Formula  Symmetry  System  Method  Remark  Result  observed
Ge2AlTaO6  R-3  R-3 order with 100% unlike pairs  r²SCAN+rVV10  -  directionally averaged hole effective mass (harmonic mean) 0.608 m0  -
KCs3I4  Cmmm  -  r2SCAN meta-GGA  doubtful  directionally averaged hole effective mass (harmonic mean) 1.259 m0  -
Ga3Al2P4As  R3m  +1.5% biaxial strain in the (0001) plane  MS1  -  directionally averaged hole effective mass (harmonic mean) 0.253 m0; strain energy per atom 5.325 meV atom⁻¹; mean in-plane stress σ_∥ (positive = tensile) 2.669 GPa  -
Li2ZnSiTe4  I-4  -  DFT (PBEsol)  -  directionally averaged hole effective mass (harmonic mean) 0.354 m0; G_VRH 11.85 GPa; E_VRH 31.50 GPa; elastic modulus C11 42.74 GPa; elastic modulus C12 21.28 GPa  -
Na2SeS  P6_3mc  -0.8% biaxial strain in the (10-10) plane  DFT (PBEsol)  doubtful  directionally averaged hole effective mass (harmonic mean) 0.655 m0  -
SrYF5  Immm  -  DFT (PBEsol)  doubtful  directionally averaged hole effective mass (harmonic mean) 6.455 m0  -
AuRhO2  R-3m  -  TASK  -  directionally averaged hole effective mass (harmonic mean) 1.821 m0; median of the energy distribution of optical transitions 3.907 eV  -
Os2Sb2TeS  P-1  -  DFT (PBEsol)  -  directionally averaged hole effective mass (harmonic mean) 0.674 m0  -
W3S2Se2Te2  P3m1  -  rev-vdW-DF2  -  directionally averaged hole effective mass (harmonic mean) 1.069 m0  -
Li2BaSiO4  I-42m  +1% biaxial strain in the (100) plane  r2SCAN meta-GGA  doubtful  directionally averaged hole effective mass (harmonic mean) 1.271 m0  -
C2I4O2Pt2  C2/c  +1.6% biaxial strain in the (010) plane, other dimensions held  HSE06+D3(BJ)  doubtful  directionally averaged hole effective mass (harmonic mean) 1.793 m0  -
CaInNO  Pca2_1  -  r2SCAN meta-GGA  doubtful  directionally averaged hole effective mass (harmonic mean) 2.028 m0  -
TiMnO4  P21/c  +1% biaxial strain in the (001) plane  DFT (PBEsol)  doubtful  directionally averaged hole effective mass (harmonic mean) 1.844 m0  -
W3MoSe6Te2  Pmm2  +6.75% shear strain between [010] and [001]  optB88-vdW  -  directionally averaged hole effective mass (harmonic mean) 1.067 m0  -
Rb2AuBi  Cmcm  -  r2SCAN meta-GGA  doubtful  directionally averaged hole effective mass (harmonic mean) 1.383 m0  -
SnC  P6_3mc  +0.8% uniaxial strain along [11-20]  DFT (PBEsol)  -  directionally averaged hole effective mass (harmonic mean) 0.221 m0; strain energy per atom 0.649 meV atom⁻¹; uniaxial tensile stress (negative in compression) 1.841 GPa  -
wurtzite GaP  -  +4.5% shear strain between [1-100] and [0001]  r2SCAN meta-GGA  -  directionally averaged hole effective mass (harmonic mean) 0.288 m0; strain energy per atom 6.024 meV atom⁻¹; shear stress 2.106 GPa  unstrained GaP (F-43m): hole mass 0.5 m_e (mean value)
MgAs2O6  P-31m  -  r2SCAN meta-GGA  doubtful  directionally averaged hole effective mass (harmonic mean) 3.059 m0  -
NaSbSeTe  R3m  -  HSE06 hybrid DFT  doubtful  directionally averaged hole effective mass (harmonic mean) 0.522 m0  -
NaInHfF6  P312  +2% biaxial strain in the (10-10) plane  r2SCAN meta-GGA  doubtful  directionally averaged hole effective mass (harmonic mean) 1.859 m0  -
InGaP2  P3m1  +3% biaxial strain in the (0001) plane  r2SCAN meta-GGA  -  directionally averaged hole effective mass (harmonic mean) 0.234 m0; strain energy per atom 19.67 meV atom⁻¹; mean in-plane stress σ_∥ (positive = tensile) 4.458 GPa  -
MgZn3S2TeSe  Pm  -  DFT-LDA  -  directionally averaged hole effective mass (harmonic mean) 0.306 m0  -
La2TaNbO8  C2  -1.6% biaxial strain in the (100) plane  TASK  doubtful  directionally averaged hole effective mass (harmonic mean) 2.155 m0  -
Cd5Hg2S7  R3m  -  DFT (PBEsol)  -  directionally averaged hole effective mass (harmonic mean) 0.160 m0  -
Rb4MoS4  P-43m  +1.2% shear strain between [110] and [001]  DFT (PBEsol)  doubtful: the gap is so narrow that the bands may be inverted  directionally averaged hole effective mass (harmonic mean) 1.977 m0  -
TiZrO4  C2/m  -1.5% uniaxial strain along [001]  DFT (PBEsol)  -  directionally averaged hole effective mass (harmonic mean) 2.764 m0; median of the energy distribution of optical transitions 6.651 eV; strain energy per atom 1.666 meV atom⁻¹; uniaxial tensile stress (negative in compression) -2.490 GPa  -
YSc6InN8  C2/m  -  r2SCAN meta-GGA  -  directionally averaged hole effective mass (harmonic mean) 0.404 m0  -
Au2HgSiS3Se  Cm  -  r2SCAN meta-GGA  -  directionally averaged hole effective mass (harmonic mean) 0.453 m0  -
GaAl2BN4  Imm2  -  DFT (PBEsol)  -  directionally averaged hole effective mass (harmonic mean) 1.354 m0  -
Ba2OsBiO6  R-3  -  DFT (PBEsol)  doubtful: the gap is so narrow that the bands may be inverted  directionally averaged hole effective mass (harmonic mean) 1.826 m0  -
C6H5I2N  P2_12_12_1  +1% biaxial strain in the (010) plane  r²SCAN+D3(BJ)-ATM  -  directionally averaged hole effective mass (harmonic mean) 3.889 m0; strain energy per atom 0.053 meV atom⁻¹; mean in-plane stress σ_∥ (positive = tensile) 0.074 GPa  -
wurtzite ZnTe  P6_3mc  -3% biaxial strain in the (11-20) plane  TASK  -  directionally averaged hole effective mass (harmonic mean) 0.301 m0  unstrained ZnTe (zincblende, F-43m): hole mass 0.68 m_e (300 K)